Calculated properties

[HSE06] baddeleyite-type hafnia, pair made of W incorporated on the Hf sublattice and Si incorporated on the Hf sublattice (W_Hf–Si_Hf), most stable geometry for each charge state (remark: the supercell may bias an open shell's anisotropy; not checked against measurements): biaxial strain coefficient of the formation energy ((001) plane, tensile strain positive) in charge state +1, Fermi energy at the valence-band maximum = 166 meV/%, formation energy change per unit tensile strain under [100] uniaxial stress, q = +1, EF at the valence band maximum = 25 meV/%
[r2SCAN+rVV10] initially clean anatase TiO2(001) after adsorption of 3.1 HF/nm², lateral cell area of 1.28 nm² (remark: a rebuilt layer, which a real surface needn't reach; from a provisional projection; the starting surface has a lower form): mean F-Ti ICOHP for added F bonded to 1 Ti = -5.41 eV, mean fluorine–titanium bond order (ICOBI) for added fluorine bound to 1 Ti = 0.76
[PBEsol on rescaled r2SCAN geometries] Al3Ir (P63/mmc), free-standing 0.21 nm thick (11-20) film, 1 atomic layer (remark: partly reconstructed from the ideal cut): N(EF) = 0.722 states/(eV atom)
[ωB97M-V//r2SCAN+rVV10] otherwise clean GaAs(111)A-2×2, reaction PH3(g) + CH3* → PH2* + CH4(g) (exchange with a surface group; the molecule's H atom bonds to the surface group's C atom, and the rest of the molecule stays on the surface) at a surface Ga atom, a neighbouring As bears H, 1.66 nm² cell (remark: not checked against measurements): activation energy from the adsorbed state = 1.36 eV, ΔETS with reactants at infinite separation as reference = 0.76 eV, reverse activation energy from the adsorbed products = 1.67 eV
[RPBE on r2SCAN+rVV10 geometries] short-circuited Mo(110)/Hf0.5Zr0.5O2(001)/Mo(110) capacitor with a polar Pca2_1 film, 8 cation planes thick, ordered alloy, bcc Mo strained to fit the film, abrupt single-domain model, polarization counted from cubic fluorite, with Mo in place of all the outermost cations and 1 O added for each outermost cation at its top interface, polarized toward the top interface (remark: not checked against measurements): electric field across the film thickness (negative when opposing the polarisation) = 3.6 MV/cm
[HSE06 on r2SCAN geometries] amorphous In-Ga-Zn oxide (In:Ga:Zn = 10:1:1), O atom (neighbours In at 2.08 Å (which has 5 O), In at 2.18 Å (5 O), In at 2.27 Å (4 O), In at 2.35 Å (5 O); 2.91 Å from the defect) at an O vacancy holding two H (charge 0; as two H on metals; the missing O was bonded to 2 In and 1 Ga; nearest metals In at 1.8 Å, In at 2.1 Å, Ga at 2.9 Å, In at 3.2 Å and In at 3.5 Å) (remark: such values missed their lab check; a learned potential made the glass): ¹⁷O quadrupolar coupling constant C_Q = 2.44 MHz, EFG asymmetry parameter η = 0.65
[r2SCAN ΔSCF on HSE06 geometries] HfO2/SiO2/Si(001) structure with nitridation of the SiO2 layer, mean line of the regular Hf atoms inside the amorphous HfO2 in a stack (remark: one small model of the interface): difference of the Hf 4f binding energy from that of gaseous HfF4 (the solid's counted from the valence band maximum of Si, and the gas's from the vacuum level) = -8.25 eV
[PBEsol on rescaled r2SCAN geometries] MoP (P-6m2), free-standing 3.02 nm thick (0001) film, 19 atomic layers, both faces Mo-terminated, with 5.5 H atoms/nm² adsorbed in an ordered layer on the top face, 300 K, current along [11-20] (remark: not checked against measurements): ballistic electrical conductance per unit width with a rigid -0.2 eV shift of the Fermi level = 21.0 G₀/nm, ballistic electrical conductance per unit width with a rigid -0.1 eV shift of the Fermi level = 21.4 G₀/nm, ballistic electrical conductance per unit width with a rigid +0.1 eV shift of the Fermi level = 20.3 G₀/nm, ballistic electrical conductance per unit width with a rigid +0.2 eV shift of the Fermi level = 19.1 G₀/nm
[DD-PBE0 on HSE06 geometries] gallium(III) phosphide, P-on-Ga antisite (P_Ga), charge +1, spin 1/2, about C3v symmetry, nucleus: Ga with 4 P at 2.36 Å, 5.87 Å from the atom with the most spin, mean of 3 alike (remark: the isotropic part lacks core polarization): gallium-69 contact hyperfine constant = 40.4 MHz, axial hyperfine coupling constant b of ⁶⁹Ga (with A∥ = a + 2b) = 2.00 MHz
[r²SCAN] amorphous Ga-Zn oxide (Ga:Zn = 2:1), Zn atom (bonded to 4 O; 3.82 Å from the defect) at an O vacancy holding one H (charge -1; as H on metal; the missing O was bonded to 3 Ga; nearest metals Ga at 1.6 Å, Ga at 1.7 Å, Ga at 2.2 Å, Zn at 3.3 Å and Ga at 3.5 Å) (remark: such values missed their lab check; a learned potential made the glass; metals trap two of the electrons): ⁶⁷Zn quadrupole coupling constant (C_Q) = -8.8 MHz, EFG asymmetry parameter η = 0.38
[HSE06-D3(BJ) on r2SCAN+rVV10 geometries] one fluorine atom on suspended defect-free monolayer 1H-WSe2 (remark: r2SCAN+rVV10 missed the one such barrier measured; partly strain, at r2SCAN+rVV10's lattice constant): ETS for permeation (relative to the free atom) = 1.90 eV, relative energy at the transition state for passing through the sheet (reference ½ F2) = 2.66 eV
[PBEsol on HSE06 geometries] orthorhombic disilicon dinitride oxide (Cmc2_1, No. 36), Co incorporated on the Si sublattice (Co_Si), charge -2, spin 3/2, about C1 symmetry, nucleus: Co with 1 O at 1.87 Å and 3 N at 1.95 to 1.96 Å, part of the defect and with the most spin (remark: transition-metal guests' couplings missed their lab check; the orbital term is left out, and may be large): ⁵⁹Co Fermi contact coupling constant = -104 MHz, axial part (A∥ − A_iso)/2 of the ⁵⁹Co hyperfine coupling = 28.4 MHz
[ωB97M-V/SMD//B3LYP-D4] the aqueous cleavage of the Ga-N bond of Ga(OH)2(H2O)-NHGa(OH)2(H2O) (a cluster model of GaN) by H2PO4⁻, 3 further explicit waters, etchant at 1 mol/L, a path on which the metal first binds the new group (remark: this method missed its lab check; includes the metal's uptake of water; the metal may hold too few waters; forms with a further bridge, which can be much lower, were left out): activation free energy from the separated reactants to the first transition state (Ga–O bond formation) at 25 °C = -5.9 kJ/mol
[r2SCAN+rVV10//rev-vdW-DF2] dmap dissociation from adsorbed Al(C2H5)(dmap) on Al-terminated Ni2Al3(10-11), dmap: 1-dimethylamino-2-propoxide (remark: the same calculation in rev-vdW-DF2 missed its lab check; DFT didn't follow the whole path): ETS − EIS, with the adsorbed reactant as initial state = 0.93 eV
[RPBE//r2SCAN+rVV10] initially bare 4H-SiC(11-20) after adsorption of 29.8 H per nm², lateral cell area of 1.07 nm² (remark: a rebuilt layer, which a real surface needn't reach; r2SCAN+rVV10 missed its lab check on level shifts): vacuum level shift relative to the unmodified surface, referenced to the electrostatic potential deep in the slab = -0.53 eV
[PBEsol] β-Si3N4(0001) functionalized with NH2 at 6.0/nm² and NH at 6.0/nm², band of the bend of NH bonded to two Si (the higher in wavenumber of 2 such; one mode per cell) at the reacting site after the step Ru(dmbd)(CO)3 → Ru(dmbd)(CO)2* + CO (dmbd = 2,3-dimethylbutadiene), lateral cell size 1.5 nm² (remark: not checked against measurements; the product may have lower forms): infrared band strength per cell for out-of-plane polarisation = 10 km/mol
[r²SCAN] ZnS (F-43m), in shear on (111) along [11-2], other stresses relaxed: strain perpendicular to the slip plane at a shear strain of 21% = -0.5 %, strain perpendicular to the slip plane at a shear strain of 24.5% = -0.8 %, strain perpendicular to the slip plane at a shear strain of 28% = -1.1 %, strain perpendicular to the slip plane at a shear strain of 31.5% = -1.4 %, strain perpendicular to the slip plane at a shear strain of 35% = -1.8 %, strain perpendicular to the slip plane at a shear strain of 38.5% = -2.2 %
[optB88-vdW//rev-vdW-DF2] Ru(cod)(CO)3 adsorbed on Ru(0001) precovered with 10.1 H per nm², 1.59 nm² cell, cod: 1,5-cyclooctadiene (remark: the same calculation in rev-vdW-DF2 missed its lab check on clean surfaces; a bond is so stretched that an adsorbate may be little more than its pieces; a ligand is bound by another atom than usual; the search may have missed a lower arrangement of the layer): adsorption energy (negative values indicate binding) = -3.25 eV, shift in adsorption energy vs. the clean surface (positive if weaker) = 0.68 eV
[r2SCAN with semicore states] amorphous In-Ga oxide (In:Ga = 1:2), In atom (bonded to 5 O at 2.06 to 2.19 Å), defect-free, quenched sample 5 (remark: such values missed their lab check, which had only other elements; a learned potential made the glass): ¹¹⁵In C_Q = -184 MHz
[HSE06] vacant O site near the boundary between non-crystalline La2O3 and non-crystalline HfO2, interface 1, depth 4.3 Å into a-HfO2, first shell of 3 Hf, Fermi energy at the a-La2O3 VBM, molecular O2 as reference (remark: one site in one model; not checked against measurements): E^f (q = +1) = 3.50 eV, E^f (q = 0) = 6.65 eV
[harmonic transition-state theory on RPBE//rev-vdW-DF2] the reaction CH3CH2OH* → CH3CHOH* + H* on Pt(111) (remark: the reactant is unbound in this method, so this means little): base-10 logarithm of the forward reaction rate constant in s⁻¹ at 200 °C = 7.7, base-10 logarithm of the forward reaction rate constant in s⁻¹ at 300 °C = 8.6, base-10 logarithm of the forward reaction rate constant in s⁻¹ at 400 °C = 9.3
[r²SCAN] tetragonal (P42/nmc) HfO2 doped with Sr on 3.12% of the cation sites, with compensating vacancies on 1.56% and uncompensated vacancies on 3.12% of the O sites, no applied stress, one SQS realization with cell contents Hf31SrO61 (remark: the same calculation in r2SCAN+rVV10 missed its lab check; the tetragonal cell is distorted, and is tetragonal only on average): mean strain-clamped static permittivity, electronic plus ionic = 29.9, smallest eigenvalue of the static εr tensor at zero strain change = 21.6, intermediate principal value of the clamped static dielectric tensor = 29.6, largest principal low-frequency dielectric constant, clamped (fixed strain) = 38.5
[PBEsol] α-cristobalite SiO2(101) surface with 4.9 single silanol groups per nm², band of the bend of OH bonded to Hf and Si (one mode per cell) at the reacting site after the step O-HfCl3* + O → O-HfOCl2* + Cl (earlier: HfCl4 binds at O-H and loses Cl as HCl), lateral cell size 1.6 nm² (remark: such values missed their lab check in r2SCAN+rVV10; the product may have lower forms): harmonic wavenumber = 1010 cm⁻¹
[ωB97M-V/SMD//B3LYP-D4 with 12 explicit outer waters] [WO2F3(OH)]²⁻/[WO2F3(OH)]³⁻ redox couple in water (remark: the method's mean absolute error on like measurements is 0.19 V): standard half-cell reduction potential versus SHE = -1.24 V
[RPBE//rev-vdW-DF2] CH3CH(ads) → CH3(ads) + CH(ads) on C54-TiSi2(131), Si/Ti-terminated, Miller indices referred to axes a < b < c (remark: not checked against measurements): ΔE_rxn (species adsorbed separately) = 0.15 eV
[r2SCAN+rVV10] anatase-phase TiO2 with 1 Ti replaced by Bi and 1 O replaced by F in a cell of 16 formula units, most stable configuration found, fully relaxed cell, P1 symmetry (remark: not checked against measurements; functionals give different space groups): O contribution to the valence band maximum = 0.65, Bi contribution to the valence band maximum = 0.24, Ti contribution to the valence band maximum = 0.10, normalised weight w_Ti at the conduction band edge = 0.98
[DD-RSH-CAM] galena (PbS) (Fm-3m), Nb on Pb's site (remark: spin-orbit coupling matters here, and is left out; less sure for a partly filled d or f shell; this method missed its lab check): (3+/2+) defect level above the top of the valence band = 0.45 eV, (3+/2+) defect level below the bottom of the conduction band = 0.14 eV
[HSE06] tetragonal hafnium orthosilicate (I4_1/amd, No. 141), Sc incorporated on the Hf sublattice (Sc_Hf), charge +1, spin 1, about C1 symmetry, nucleus: O with 1 Si at 1.65 Å and 2 Hf at 2.18 to 2.28 Å, 4.39 Å from the atom with the most spin (remark: a lower, rearranged state exists): ¹⁷O Fermi contact term = -18.8 MHz, uniaxial hyperfine constant b of the oxygen-17 nucleus (A∥ = a + 2b) = -20.0 MHz, oxygen-17 quadrupole coupling constant (QCC) = 3.31 MHz, EFG asymmetry parameter η = 0.50, Voronoi spin population of the atom = 0.238 electrons, net s-electron spin within the atom's projector augmented-wave sphere = 0.006 electrons
[r²SCAN] an extra Mo atom in amorphous Zr2Al2O7, charge +6, Fermi level at mid-gap, mean over cells' lowest sites (remark: not checked against measurements; a learned potential made the glass): incorporation energy with respect to bulk Mo = 3.41 eV, solution energy (atomic Mo reference) = -2.21 eV
[RPBE + harmonic transition-state theory on rescaled r2SCAN geometries and vibrations] hexagonal molybdenum monocarbide (P-6m2, No. 187), diffusion of interstitial F, F kicks out C and occupies its site en route, direction of slowest transport, parallel to the (001) plane (remark: not checked against measurements; most of the impurity would be trapped at vacancies, so a measured diffusivity would be lower): log₁₀[D(100 °C)/(m² s⁻¹)] = -39.4, log₁₀[D(400 °C)/(m² s⁻¹)] = -24.9, log₁₀[D(800 °C)/(m² s⁻¹)] = -18.1, apparent activation energy of the diffusion coefficient at 400 °C = 2.41 eV, log₁₀[D₀/(m² s⁻¹)] at 400 °C = -6.8
[r2SCAN+rVV10] free-standing (111) slab of polar orthorhombic (Pca21) ZrO2 with 6 cation layers, polar axis c, 1 × (OH⁻ on +P face, H⁺ on −P face) per 46 Å² cell, 1 Sr on Zr sites and 1 O vacancy per cell, dopants in the outermost cation plane on the positive side (remark: not checked against measurements; includes a lasting rearrangement of the host; sensitive to the arrangement of H): doping-induced change in the vacuum level difference (positive polar surface minus negative polar surface) = -0.83 eV
[r2SCAN+rVV10] bare GaAs(110) with an in-plane strain of +3.0%, neutral In atom on Ga's site, 1.44 nm² slab cell: ⟨d(In–host)⟩ for the bonds of In in the top atomic layer = 2.61 Å, average bond length between In in the second atomic layer and its host neighbors = 2.65 Å, average In–host bond length for In in the third atomic layer = 2.63 Å, mean length of the In atom's bonds to the host in the fourth atomic layer = 2.62 Å, average bond length between an In atom in the sixth atomic layer and its host neighbors = 2.62 Å